Relaxed structures from a DFT study of In at the Σ11 (113)[1-10] symmetric tilt grain boundary in fcc Rh

They can include metastable forms and reference structures, such as a clean host or a free molecule. Learned potentials proposed many of the starting structures, and made any amorphous part.

A periodic cell (InRh167), relaxed in r2SCAN with the first 21 atoms held:
168
Lattice="9.4061 4.4566 0 0 8.9132 0 0 0 27.7499" pbc="T T T"
Rh 1.344 3.24 0
Rh 4.031 3.24 0
Rh 6.719 3.24 0
Rh 0 7.696 0
Rh 2.687 7.696 0
Rh 5.375 7.696 0
Rh 8.062 7.696 0
Rh 0 1.211 1.266
Rh 1.344 5.667 1.266
Rh 4.031 5.668 1.266
Rh 6.719 5.668 1.266
Rh 2.687 10.124 1.266
Rh 5.375 10.124 1.266
Rh 8.062 10.124 1.266
Rh 0 1.211 26.484
Rh 1.344 5.667 26.484
Rh 4.031 5.668 26.484
Rh 6.719 5.668 26.484
Rh 2.687 10.124 26.484
Rh 5.375 10.124 26.484
Rh 8.062 10.124 26.484
Rh -0.001 3.65 2.321
Rh 2.686 3.651 2.323
Rh 5.372 3.65 2.321
Rh 1.341 8.107 2.323
Rh 4.03 8.107 2.323
Rh 6.717 8.108 2.324
Rh 8.06 12.564 2.323
Rh 1.343 1.631 3.504
Rh 2.687 6.087 3.504
Rh 5.375 6.087 3.503
Rh 8.062 6.088 3.504
Rh 4.03 10.544 3.503
Rh 6.718 10.544 3.504
Rh 9.405 10.543 3.504
Rh 1.342 4.054 4.641
Rh 4.03 4.054 4.64
Rh 6.718 4.056 4.64
Rh 2.686 8.511 4.64
Rh 5.374 8.511 4.639
Rh 8.061 8.512 4.64
Rh 9.404 12.968 4.639
Rh 2.685 2.031 5.785
Rh 1.342 6.487 5.784
Rh 4.028 6.487 5.784
Rh 6.716 6.488 5.784
Rh 9.404 6.489 5.785
Rh 5.372 10.945 5.785
Rh 8.059 10.945 5.784
Rh 2.686 4.463 6.929
Rh 5.373 4.463 6.928
Rh 8.063 4.465 6.932
Rh 1.343 8.92 6.927
Rh 4.029 8.92 6.927
Rh 6.716 8.921 6.932
Rh 9.405 8.92 6.929
Rh 1.342 2.439 8.076
Rh 4.031 2.439 8.076
Rh 2.687 6.895 8.074
Rh 5.374 6.896 8.069
Rh 8.059 6.899 8.075
Rh 6.72 11.355 8.075
Rh 9.405 11.352 8.069
Rh 1.339 4.871 9.215
Rh 4.033 4.871 9.216
Rh 6.717 4.872 9.218
Rh 9.395 4.872 9.207
Rh 2.686 9.328 9.214
Rh 5.383 9.329 9.207
Rh 8.061 9.329 9.218
Rh 2.685 2.834 10.367
Rh 5.376 2.845 10.361
Rh 1.343 7.297 10.354
Rh 4.028 7.296 10.354
Rh 6.712 7.296 10.365
Rh 9.401 7.302 10.361
Rh 8.064 11.753 10.364
Rh 1.319 0.813 11.502
Rh 2.686 5.252 11.518
Rh 5.381 5.29 11.53
Rh 8.061 5.282 11.538
Rh 4.053 9.726 11.502
Rh 6.717 9.738 11.538
Rh 9.397 9.747 11.53
Rh 1.331 3.288 12.598
Rh 4.038 3.289 12.598
Rh 6.719 3.263 12.606
Rh 0.005 7.724 12.607
Rh 2.685 7.655 12.59
Rh 5.364 7.724 12.608
Rh 8.056 7.719 12.605
Rh 1.329 5.682 13.873
Rh 4.037 5.682 13.873
Rh 6.698 5.686 13.873
Rh 9.337 5.697 13.873
In 2.684 10.077 13.874
Rh 8.075 10.143 13.873
Rh 5.436 10.154 13.874
Rh 6.718 3.262 15.144
Rh 0.005 7.724 15.142
Rh 5.364 7.724 15.143
Rh 8.056 7.719 15.145
Rh 1.331 3.287 15.151
Rh 4.037 3.288 15.151
Rh 2.684 7.654 15.16
Rh 1.319 0.814 16.247
Rh 2.686 5.253 16.231
Rh 5.381 5.291 16.218
Rh 8.061 5.283 16.21
Rh 4.053 9.727 16.246
Rh 6.717 9.739 16.21
Rh 9.397 9.748 16.219
Rh 2.686 2.834 17.381
Rh 5.376 2.845 17.387
Rh 1.343 7.296 17.395
Rh 4.028 7.296 17.394
Rh 6.713 7.296 17.384
Rh 9.401 7.302 17.388
Rh 8.065 11.753 17.384
Rh 1.339 4.869 18.534
Rh 4.033 4.869 18.534
Rh 6.717 4.871 18.532
Rh 9.395 4.871 18.543
Rh 2.686 9.326 18.535
Rh 5.383 9.327 18.543
Rh 8.06 9.328 18.531
Rh 1.342 2.439 19.673
Rh 4.031 2.439 19.673
Rh 2.686 6.895 19.675
Rh 5.374 6.896 19.68
Rh 8.059 6.899 19.675
Rh 6.72 11.356 19.675
Rh 9.405 11.352 19.681
Rh 2.686 4.463 20.82
Rh 5.373 4.463 20.821
Rh 8.062 4.464 20.817
Rh 1.343 8.92 20.823
Rh 4.029 8.92 20.823
Rh 6.715 8.921 20.817
Rh 9.404 8.919 20.821
Rh 2.685 2.03 21.964
Rh 1.342 6.486 21.966
Rh 4.028 6.486 21.966
Rh 6.716 6.487 21.966
Rh 9.404 6.488 21.965
Rh 5.372 10.944 21.965
Rh 8.059 10.944 21.966
Rh 1.342 4.056 23.109
Rh 4.03 4.056 23.109
Rh 6.718 4.056 23.11
Rh 2.686 8.512 23.11
Rh 5.374 8.512 23.11
Rh 8.06 8.513 23.109
Rh 9.404 12.969 23.11
Rh 1.342 1.631 24.246
Rh 2.686 6.086 24.247
Rh 5.374 6.086 24.247
Rh 8.061 6.088 24.246
Rh 4.03 10.544 24.247
Rh 6.717 10.544 24.246
Rh 9.404 10.543 24.247
Rh 2.686 3.649 25.427
Rh 5.372 3.649 25.429
Rh 1.341 8.106 25.427
Rh 4.029 8.106 25.427
Rh 6.717 8.106 25.427
Rh 9.405 8.106 25.429
Rh 8.06 12.563 25.427

A periodic cell (InRh167), relaxed in r2SCAN with the first 21 atoms held:
168
Lattice="9.4061 4.4566 0 0 8.9132 0 0 0 27.7499" pbc="T T T"
Rh 1.344 3.24 0
Rh 4.031 3.24 0
Rh 6.719 3.24 0
Rh 0 7.696 0
Rh 2.687 7.696 0
Rh 5.375 7.696 0
Rh 8.062 7.696 0
Rh 0 1.211 1.266
Rh 1.344 5.667 1.266
Rh 4.031 5.668 1.266
Rh 6.719 5.668 1.266
Rh 2.687 10.124 1.266
Rh 5.375 10.124 1.266
Rh 8.062 10.124 1.266
Rh 0 1.211 26.484
Rh 1.344 5.667 26.484
Rh 4.031 5.668 26.484
Rh 6.719 5.668 26.484
Rh 2.687 10.124 26.484
Rh 5.375 10.124 26.484
Rh 8.062 10.124 26.484
Rh 2.686 3.651 2.323
Rh 5.373 3.652 2.323
Rh 1.342 8.107 2.323
Rh 4.029 8.107 2.323
Rh 6.717 8.108 2.324
Rh 9.404 8.108 2.323
Rh 8.06 12.564 2.323
Rh 1.343 1.632 3.503
Rh -0.001 6.089 3.504
Rh 2.687 6.088 3.504
Rh 5.375 6.089 3.504
Rh 8.061 6.089 3.502
Rh 4.031 10.546 3.502
Rh 6.717 10.546 3.504
Rh 1.342 4.057 4.642
Rh 4.029 4.057 4.639
Rh 6.718 4.057 4.638
Rh 2.686 8.513 4.639
Rh 5.373 8.513 4.638
Rh 8.061 8.514 4.639
Rh 9.405 12.97 4.639
Rh 2.683 2.033 5.782
Rh 1.341 6.49 5.785
Rh 4.028 6.49 5.784
Rh 6.718 6.491 5.787
Rh 9.405 6.49 5.782
Rh 5.371 10.947 5.787
Rh 8.06 10.947 5.783
Rh 2.685 4.466 6.931
Rh 5.375 4.469 6.927
Rh 8.063 4.466 6.925
Rh 1.342 8.922 6.93
Rh 4.027 8.923 6.925
Rh 6.715 8.926 6.927
Rh 9.405 8.923 6.931
Rh 1.343 2.444 8.078
Rh 4.042 2.441 8.058
Rh 2.688 6.898 8.074
Rh 5.371 6.901 8.069
Rh 8.049 6.898 8.057
Rh 6.72 11.357 8.069
Rh 9.404 11.354 8.074
Rh 0 0.421 9.217
Rh 1.342 4.876 9.235
Rh 4.033 4.879 9.219
Rh 6.719 4.875 9.222
Rh 2.683 9.334 9.217
Rh 5.37 9.331 9.222
Rh 8.056 9.335 9.219
Rh 2.707 2.839 10.322
Rh 4.033 7.318 10.35
Rh 9.381 7.296 10.322
Rh 8.056 11.774 10.35
Rh 5.378 2.847 10.353
Rh 1.341 7.287 10.36
Rh 6.711 7.303 10.353
Rh 1.342 0.781 11.526
Rh 2.717 5.316 11.524
Rh 5.379 5.283 11.543
Rh 8.07 5.292 11.542
Rh 4.019 9.748 11.542
Rh 6.711 9.739 11.543
Rh 9.372 9.773 11.524
Rh 4.087 3.252 12.608
Rh 6.734 3.266 12.606
Rh 2.691 7.719 12.614
Rh 5.353 7.723 12.606
Rh 8 7.708 12.607
Rh 9.396 12.176 12.615
In 1.341 3.268 12.651
Rh 1.339 5.742 13.909
Rh 4.024 5.675 13.872
Rh 6.708 5.683 13.881
Rh 9.368 5.654 13.898
Rh 2.717 10.112 13.898
Rh 5.376 10.139 13.881
Rh 8.06 10.132 13.872
Rh 6.717 3.255 15.146
Rh 5.368 7.711 15.146
Rh 1.34 3.268 15.231
Rh 4.027 3.259 15.15
Rh 2.691 7.716 15.159
Rh 8.058 7.716 15.15
Rh 9.394 12.173 15.159
Rh 1.342 0.821 16.204
Rh 2.689 5.28 16.214
Rh 5.374 5.277 16.206
Rh 8.058 5.277 16.216
Rh 4.031 9.733 16.216
Rh 6.715 9.733 16.206
Rh 9.401 9.737 16.214
Rh 2.697 2.833 17.415
Rh 5.376 2.841 17.389
Rh 1.341 7.295 17.394
Rh 4.032 7.296 17.395
Rh 6.712 7.298 17.389
Rh 9.39 7.289 17.416
Rh 8.055 11.753 17.395
Rh 1.341 4.87 18.532
Rh 4.031 4.872 18.532
Rh 6.715 4.872 18.533
Rh 9.403 4.867 18.533
Rh 2.686 9.324 18.534
Rh 5.374 9.329 18.533
Rh 8.057 9.328 18.532
Rh 1.342 2.437 19.679
Rh 4.031 2.44 19.677
Rh 2.687 6.896 19.674
Rh 5.374 6.897 19.676
Rh 8.059 6.896 19.677
Rh 6.716 11.354 19.676
Rh 9.404 11.353 19.675
Rh 2.685 4.463 20.821
Rh 5.372 4.464 20.823
Rh 8.059 4.463 20.821
Rh 1.341 8.918 20.821
Rh 4.03 8.919 20.821
Rh 6.716 8.92 20.822
Rh 9.404 8.921 20.821
Rh 2.685 2.029 21.966
Rh 1.341 6.487 21.965
Rh 4.028 6.486 21.966
Rh 6.715 6.487 21.967
Rh 9.403 6.486 21.966
Rh 5.372 10.944 21.967
Rh 8.059 10.943 21.966
Rh 1.342 4.056 23.109
Rh 4.029 4.055 23.11
Rh 6.717 4.055 23.109
Rh 2.686 8.512 23.109
Rh 5.372 8.512 23.11
Rh 8.06 8.512 23.109
Rh 9.404 12.969 23.109
Rh 1.342 1.63 24.246
Rh 2.685 6.087 24.247
Rh 5.372 6.086 24.249
Rh 8.061 6.087 24.247
Rh 4.03 10.543 24.248
Rh 6.718 10.543 24.249
Rh 9.405 10.543 24.247
Rh 2.685 3.649 25.427
Rh 5.372 3.649 25.427
Rh 1.341 8.106 25.427
Rh 4.029 8.106 25.427
Rh 6.716 8.105 25.427
Rh 9.404 8.106 25.427
Rh 8.06 12.562 25.427

A periodic cell (InRh167), relaxed in r2SCAN with the first 21 atoms held:
168
Lattice="9.4061 4.4566 0 0 8.9132 0 0 0 27.7499" pbc="T T T"
Rh 1.344 3.24 0
Rh 4.031 3.24 0
Rh 6.719 3.24 0
Rh 0 7.696 0
Rh 2.687 7.696 0
Rh 5.375 7.696 0
Rh 8.062 7.696 0
Rh 0 1.211 1.266
Rh 1.344 5.667 1.266
Rh 4.031 5.668 1.266
Rh 6.719 5.668 1.266
Rh 2.687 10.124 1.266
Rh 5.375 10.124 1.266
Rh 8.062 10.124 1.266
Rh 0 1.211 26.484
Rh 1.344 5.667 26.484
Rh 4.031 5.668 26.484
Rh 6.719 5.668 26.484
Rh 2.687 10.124 26.484
Rh 5.375 10.124 26.484
Rh 8.062 10.124 26.484
Rh 2.687 3.649 2.323
Rh 5.374 3.65 2.324
Rh 1.342 8.106 2.322
Rh 4.03 8.106 2.321
Rh 6.717 8.107 2.325
Rh 9.405 8.106 2.323
Rh 8.061 12.563 2.322
Rh 1.344 1.629 3.504
Rh 0.001 6.085 3.502
Rh 2.687 6.085 3.503
Rh 5.375 6.086 3.502
Rh 8.062 6.087 3.503
Rh 4.031 10.543 3.503
Rh 6.719 10.542 3.502
Rh 1.344 4.052 4.641
Rh 4.031 4.052 4.64
Rh 6.721 4.054 4.642
Rh 0 8.508 4.638
Rh 2.687 8.508 4.638
Rh 5.373 8.51 4.642
Rh 8.063 8.509 4.64
Rh -0.001 2.027 5.785
Rh 2.687 2.027 5.785
Rh 1.343 6.482 5.786
Rh 4.029 6.484 5.782
Rh 6.716 6.487 5.783
Rh 5.376 10.944 5.783
Rh 8.063 10.941 5.781
Rh 2.69 4.458 6.929
Rh 5.374 4.462 6.928
Rh 8.051 4.458 6.914
Rh 1.344 8.915 6.927
Rh 4.043 8.915 6.914
Rh 6.72 8.918 6.929
Rh 9.404 8.915 6.929
Rh 1.345 2.436 8.084
Rh 4.038 2.436 8.075
Rh 0.001 6.894 8.073
Rh 2.69 6.894 8.073
Rh 5.376 6.89 8.081
Rh 8.059 6.893 8.074
Rh 6.72 11.347 8.08
Rh 1.344 4.858 9.214
Rh 4.038 4.88 9.216
Rh 6.718 4.869 9.221
Rh 9.387 4.862 9.185
Rh 2.707 9.319 9.186
Rh 5.376 9.325 9.221
Rh 8.056 9.337 9.216
Rh 2.713 2.864 10.345
Rh 9.381 7.32 10.346
Rh 5.38 2.837 10.367
Rh 1.344 7.255 10.356
Rh 4.024 7.3 10.369
Rh 6.715 7.293 10.367
Rh 8.07 11.757 10.369
Rh 2.694 5.265 11.545
Rh 9.401 9.722 11.544
In 1.345 0.822 11.561
Rh 5.355 5.268 11.553
Rh 8.014 5.263 11.551
Rh 4.081 9.72 11.552
Rh 6.741 9.724 11.553
Rh 4.023 3.234 12.612
Rh 6.712 3.244 12.616
Rh 1.344 3.304 12.632
Rh 2.717 7.66 12.634
Rh 5.382 7.701 12.615
Rh 8.071 7.691 12.612
Rh 9.376 12.117 12.634
Rh 1.343 5.688 13.891
Rh 4.032 5.655 13.899
Rh 6.719 5.672 13.886
Rh 9.386 5.69 13.94
Rh 2.706 10.147 13.941
Rh 5.373 10.129 13.886
Rh 8.059 10.111 13.899
Rh 6.719 3.247 15.149
Rh 5.372 7.703 15.149
Rh 1.343 3.24 15.159
Rh 4.037 3.256 15.15
Rh 2.689 7.713 15.155
Rh 8.055 7.712 15.151
Rh 9.402 12.169 15.155
Rh 1.345 0.811 16.219
Rh 0.001 5.268 16.213
Rh 2.688 5.268 16.212
Rh 5.375 5.266 16.213
Rh 8.054 5.266 16.229
Rh 4.041 9.723 16.229
Rh 6.721 9.723 16.213
Rh 2.689 2.83 17.396
Rh 5.377 2.833 17.394
Rh 1.344 7.283 17.394
Rh 4.032 7.285 17.395
Rh 6.716 7.29 17.394
Rh 9.405 7.287 17.397
Rh 8.062 11.741 17.395
Rh 0 0.405 18.536
Rh 1.344 4.863 18.532
Rh 4.031 4.864 18.533
Rh 6.72 4.864 18.531
Rh 2.688 9.318 18.535
Rh 5.375 9.321 18.53
Rh 8.063 9.32 18.533
Rh 1.345 2.433 19.675
Rh 4.032 2.433 19.677
Rh 0.001 6.889 19.677
Rh 2.688 6.89 19.677
Rh 5.376 6.89 19.677
Rh 8.063 6.89 19.677
Rh 6.719 11.347 19.677
Rh -0.001 4.457 20.821
Rh 2.688 4.457 20.822
Rh 5.375 4.457 20.821
Rh 8.062 4.457 20.823
Rh 1.343 8.913 20.823
Rh 4.032 8.913 20.823
Rh 6.719 8.914 20.821
Rh 2.686 2.025 21.965
Rh 1.343 6.481 21.966
Rh 4.03 6.481 21.966
Rh 6.717 6.482 21.966
Rh 9.405 6.481 21.965
Rh 5.374 10.938 21.966
Rh 8.061 10.938 21.966
Rh 1.343 4.052 23.11
Rh 4.03 4.051 23.111
Rh 6.718 4.052 23.109
Rh -0.001 8.508 23.11
Rh 2.687 8.508 23.11
Rh 5.375 8.508 23.109
Rh 8.063 8.508 23.111
Rh 1.343 1.627 24.247
Rh 0 6.084 24.248
Rh 2.687 6.084 24.248
Rh 5.374 6.084 24.247
Rh 8.062 6.084 24.247
Rh 4.031 10.54 24.248
Rh 6.718 10.541 24.247
Rh 2.686 3.647 25.428
Rh 5.373 3.648 25.428
Rh 1.342 8.105 25.428
Rh 4.029 8.105 25.428
Rh 6.717 8.105 25.428
Rh 9.404 8.104 25.427
Rh 8.061 12.561 25.428

A periodic cell (InRh167), relaxed in r2SCAN with the first 21 atoms held:
168
Lattice="9.4061 4.4566 0 0 8.9132 0 0 0 27.7499" pbc="T T T"
Rh 1.344 3.24 0
Rh 4.031 3.24 0
Rh 6.719 3.24 0
Rh 0 7.696 0
Rh 2.687 7.696 0
Rh 5.375 7.696 0
Rh 8.062 7.696 0
Rh 0 1.211 1.266
Rh 1.344 5.667 1.266
Rh 4.031 5.668 1.266
Rh 6.719 5.668 1.266
Rh 2.687 10.124 1.266
Rh 5.375 10.124 1.266
Rh 8.062 10.124 1.266
Rh 0 1.211 26.484
Rh 1.344 5.667 26.484
Rh 4.031 5.668 26.484
Rh 6.719 5.668 26.484
Rh 2.687 10.124 26.484
Rh 5.375 10.124 26.484
Rh 8.062 10.124 26.484
Rh 2.686 3.65 2.323
Rh 5.373 3.651 2.323
Rh 1.343 8.106 2.322
Rh 4.029 8.106 2.322
Rh 6.717 8.107 2.321
Rh 9.405 8.108 2.322
Rh 8.061 12.563 2.321
Rh 1.344 1.63 3.501
Rh 0 6.087 3.504
Rh 2.688 6.086 3.505
Rh 5.375 6.086 3.504
Rh 8.065 6.088 3.506
Rh 4.03 10.543 3.501
Rh 6.716 10.544 3.505
Rh 1.343 4.053 4.642
Rh 4.031 4.053 4.643
Rh 6.721 4.057 4.64
Rh 0.001 8.51 4.637
Rh 2.687 8.508 4.641
Rh 5.373 8.51 4.637
Rh 8.06 8.513 4.64
Rh 2.686 2.03 5.78
Rh 1.34 6.484 5.785
Rh 4.032 6.484 5.785
Rh 6.716 6.488 5.785
Rh 9.393 6.484 5.769
Rh 5.385 10.941 5.769
Rh 8.062 10.944 5.785
Rh 2.688 4.462 6.943
Rh 5.381 4.465 6.932
Rh 8.065 4.462 6.937
Rh 1.345 8.92 6.928
Rh 4.03 8.92 6.928
Rh 6.715 8.919 6.937
Rh 9.4 8.922 6.932
Rh 1.317 2.429 8.037
Rh 4.059 2.429 8.038
Rh 2.688 6.879 8.072
Rh 5.382 6.911 8.072
Rh 8.061 6.898 8.076
Rh 6.721 11.354 8.076
Rh 9.4 11.368 8.072
Rh 0.009 0.424 9.233
Rh 1.32 4.901 9.211
Rh 4.055 4.901 9.21
Rh 6.723 4.874 9.228
Rh 2.688 9.279 9.212
Rh 5.365 9.337 9.233
Rh 8.058 9.331 9.229
In 2.687 2.835 10.362
Rh 5.426 2.837 10.37
Rh 1.34 7.292 10.373
Rh 4.033 7.292 10.374
Rh 6.697 7.293 10.371
Rh 9.354 7.294 10.37
Rh 8.082 11.75 10.371
Rh 1.319 0.789 11.585
Rh 0.006 5.256 11.552
Rh 2.688 5.303 11.588
Rh 5.369 5.256 11.551
Rh 8.06 5.266 11.557
Rh 4.056 9.703 11.585
Rh 6.722 9.723 11.556
Rh 6.728 3.247 12.623
Rh 2.687 7.727 12.63
Rh 5.379 7.689 12.627
Rh 8.052 7.704 12.624
Rh 9.401 12.145 12.627
Rh 1.312 3.268 12.666
Rh 4.062 3.268 12.665
Rh 1.341 5.679 13.893
Rh 4.031 5.678 13.893
Rh 6.712 5.679 13.882
Rh 9.398 5.677 13.892
Rh 2.686 10.135 13.876
Rh 5.38 10.133 13.892
Rh 8.065 10.136 13.881
Rh 1.343 3.243 15.178
Rh 4.029 3.242 15.178
Rh 6.716 3.248 15.157
Rh 2.686 7.704 15.156
Rh 5.375 7.706 15.156
Rh 8.061 7.705 15.157
Rh 9.402 12.162 15.156
Rh 1.341 0.81 16.215
Rh 2.688 5.27 16.216
Rh 5.378 5.267 16.217
Rh 8.06 5.266 16.212
Rh 4.034 9.723 16.215
Rh 6.721 9.723 16.212
Rh 9.404 9.724 16.217
Rh 2.687 2.834 17.396
Rh 5.378 2.829 17.399
Rh 1.343 7.288 17.393
Rh 4.031 7.289 17.392
Rh 6.719 7.287 17.395
Rh 9.401 7.285 17.399
Rh 8.061 11.743 17.395
Rh -0.001 0.406 18.533
Rh 1.342 4.863 18.534
Rh 4.032 4.864 18.534
Rh 6.719 4.862 18.535
Rh 2.687 9.319 18.532
Rh 5.375 9.319 18.534
Rh 8.061 9.319 18.535
Rh 1.345 2.433 19.676
Rh 4.031 2.433 19.676
Rh 0 6.889 19.677
Rh 2.688 6.89 19.675
Rh 5.375 6.89 19.677
Rh 8.062 6.889 19.679
Rh 6.72 11.345 19.68
Rh 0 4.457 20.822
Rh 2.687 4.457 20.821
Rh 5.374 4.457 20.822
Rh 8.062 4.457 20.822
Rh 1.343 8.914 20.821
Rh 4.031 8.914 20.821
Rh 6.718 8.914 20.822
Rh 2.686 2.025 21.966
Rh 1.342 6.482 21.965
Rh 4.029 6.481 21.966
Rh 6.716 6.481 21.967
Rh 9.404 6.481 21.968
Rh 5.374 10.938 21.968
Rh 8.062 10.938 21.967
Rh 1.343 4.052 23.109
Rh 4.03 4.052 23.109
Rh 6.718 4.052 23.11
Rh -0.001 8.508 23.11
Rh 2.687 8.508 23.109
Rh 5.374 8.508 23.11
Rh 8.062 8.508 23.11
Rh 1.343 1.628 24.247
Rh 0 6.084 24.248
Rh 2.687 6.084 24.247
Rh 5.374 6.084 24.248
Rh 8.061 6.084 24.248
Rh 4.03 10.541 24.248
Rh 6.718 10.541 24.248
Rh 2.686 3.648 25.427
Rh 5.373 3.648 25.428
Rh 1.342 8.105 25.427
Rh 4.029 8.105 25.427
Rh 6.717 8.105 25.428
Rh 9.405 8.105 25.428
Rh 8.061 12.561 25.428

A slab (InRh167), relaxed in r2SCAN with the first 21 atoms held:
168
Lattice="9.4061 4.4566 0 0 8.9132 0 0 0 39.15" pbc="T T F"
Rh 1.341 5.662 18.885
Rh 4.028 5.662 18.885
Rh 6.716 5.662 18.885
Rh 9.403 5.662 18.885
Rh 2.685 10.119 18.885
Rh 5.372 10.119 18.885
Rh 8.059 10.119 18.885
Rh 1.341 3.236 20.149
Rh 4.028 3.236 20.149
Rh 6.716 3.236 20.149
Rh 2.685 7.693 20.149
Rh 5.372 7.693 20.149
Rh 8.059 7.693 20.149
Rh 9.403 12.149 20.149
Rh 1.341 5.663 21.413
Rh 4.028 5.664 21.413
Rh 6.716 5.664 21.413
Rh 9.403 5.664 21.413
Rh 2.685 10.12 21.413
Rh 5.372 10.12 21.413
Rh 8.059 10.12 21.413
In 2.684 10.119 6.117
Rh 9.352 5.705 6.448
Rh 5.422 10.162 6.448
Rh 1.33 5.699 6.465
Rh 4.038 5.699 6.465
Rh 6.704 5.709 6.48
Rh 8.07 10.165 6.479
Rh 8.059 7.717 7.449
Rh 1.331 3.268 7.476
Rh 4.038 3.268 7.477
Rh 6.718 3.261 7.451
Rh 0.005 7.716 7.456
Rh 2.684 7.677 7.474
Rh 5.363 7.716 7.456
Rh 1.35 0.801 8.622
Rh 2.684 5.235 8.644
Rh 8.069 5.249 8.644
Rh 4.019 9.714 8.623
Rh 6.705 9.706 8.644
Rh 0.001 5.257 8.655
Rh 5.367 5.258 8.655
Rh 2.684 2.837 9.765
Rh 5.372 2.831 9.775
Rh 1.343 7.304 9.782
Rh 4.025 7.304 9.782
Rh 6.712 7.288 9.773
Rh 9.401 7.287 9.775
Rh 8.062 11.744 9.773
Rh 1.34 4.862 10.918
Rh 4.029 4.861 10.919
Rh 6.712 4.862 10.915
Rh 9.394 4.862 10.924
Rh 2.684 9.33 10.905
Rh 5.38 9.32 10.924
Rh 8.062 9.319 10.915
Rh 2.683 6.893 12.047
Rh 1.338 2.431 12.054
Rh 4.029 2.431 12.054
Rh 5.369 6.888 12.056
Rh 8.056 6.891 12.052
Rh 6.717 11.348 12.053
Rh 9.403 11.345 12.056
Rh 2.683 4.459 13.217
Rh 5.372 4.457 13.217
Rh 8.064 4.461 13.209
Rh 1.342 8.916 13.216
Rh 4.024 8.915 13.216
Rh 6.708 8.917 13.209
Rh 9.4 8.913 13.217
Rh 2.683 2.026 14.352
Rh 1.34 6.482 14.352
Rh 4.026 6.482 14.352
Rh 6.714 6.484 14.353
Rh 9.403 6.484 14.355
Rh 5.37 10.94 14.354
Rh 8.058 10.94 14.352
Rh 1.339 4.048 15.504
Rh 4.028 4.048 15.504
Rh 6.716 4.05 15.502
Rh 2.683 8.506 15.505
Rh 5.37 8.505 15.504
Rh 8.056 8.506 15.502
Rh 9.403 12.961 15.505
Rh 1.339 1.624 16.643
Rh 2.684 6.08 16.641
Rh 5.373 6.079 16.642
Rh 8.058 6.082 16.641
Rh 4.028 10.538 16.642
Rh 6.715 10.539 16.64
Rh 9.401 10.536 16.642
Rh 2.684 3.644 17.823
Rh 5.371 3.643 17.824
Rh 1.34 8.1 17.822
Rh 4.028 8.1 17.822
Rh 6.715 8.101 17.82
Rh 9.403 8.1 17.824
Rh 8.059 12.558 17.82
Rh 2.683 3.645 22.473
Rh 5.37 3.646 22.473
Rh 1.339 8.102 22.473
Rh 4.027 8.102 22.473
Rh 6.715 8.102 22.473
Rh 9.402 8.102 22.473
Rh 8.058 12.559 22.473
Rh 1.34 1.626 23.656
Rh 2.684 6.082 23.656
Rh 5.371 6.083 23.656
Rh 8.059 6.083 23.656
Rh 4.027 10.539 23.656
Rh 6.715 10.54 23.656
Rh 9.402 10.539 23.656
Rh 1.34 4.052 24.798
Rh 4.027 4.052 24.798
Rh 6.715 4.052 24.798
Rh 2.683 8.509 24.798
Rh 5.371 8.509 24.798
Rh 8.058 8.509 24.798
Rh 9.402 12.966 24.798
Rh 2.683 2.028 25.936
Rh 1.339 6.485 25.936
Rh 4.027 6.485 25.936
Rh 6.714 6.485 25.936
Rh 9.402 6.485 25.936
Rh 5.37 10.941 25.936
Rh 8.058 10.941 25.936
Rh 2.683 4.461 27.097
Rh 5.371 4.46 27.097
Rh 8.058 4.461 27.097
Rh 1.34 8.917 27.097
Rh 4.027 8.917 27.097
Rh 6.714 8.917 27.097
Rh 9.402 8.917 27.097
Rh 1.341 2.436 28.241
Rh 4.028 2.436 28.241
Rh 2.684 6.892 28.241
Rh 5.372 6.892 28.241
Rh 8.059 6.892 28.241
Rh 6.715 11.349 28.241
Rh 9.403 11.349 28.241
Rh 1.34 4.864 29.372
Rh 4.028 4.864 29.372
Rh 6.715 4.864 29.372
Rh 9.402 4.864 29.372
Rh 2.684 9.321 29.372
Rh 5.372 9.32 29.372
Rh 8.059 9.32 29.372
Rh 2.684 2.819 30.506
Rh 5.371 2.819 30.506
Rh 1.34 7.276 30.506
Rh 4.028 7.276 30.506
Rh 6.715 7.276 30.506
Rh 9.403 7.276 30.506
Rh 8.059 11.732 30.506
Rh 1.341 0.826 31.711
Rh 2.685 5.283 31.711
Rh 5.372 5.283 31.711
Rh 8.06 5.283 31.711
Rh 4.029 9.74 31.711
Rh 6.716 9.74 31.711
Rh 9.403 9.739 31.711
Rh 1.339 3.273 32.674
Rh 4.027 3.273 32.674
Rh 6.714 3.273 32.674
Rh 2.683 7.729 32.674
Rh 5.371 7.729 32.674
Rh 8.058 7.729 32.674
Rh 9.402 12.186 32.674
